## CoNi2Ga7 (I4/mmm)
r2SCAN results
computed band gap: 0.00 eV